Computed values

Formula	System	Method	Remark	Shortest bond length Ti-Ti [Å]	Longest bond length Ti-Ti [Å]	Bond length Ti-O (to the adsorbate) [Å]	Bond length Ti-C (to the adsorbate) [Å]
bare Ti(0001) slab	surface Ti atom (bonded to 9 Ti, and to O and C of the adsorbate; level with the adsorbate-free surface's top heavy atom; one of 2 alike) beside reacted HCOOH (split into CHO2 (on Ti) and H (on Ti)), coverage 0.84 per nm²	r2SCAN+rVV10	other products may be lower	2.73	3.09	2.06	2.24